[r2SCAN meta-GGA] Ca2IrInN (P4/mmm, tetragonal), Rh dopant on an Ir site, 1 in every 6 substituted: density of states within about 0.4 eV of the Fermi level = 0.434 states/eV per atom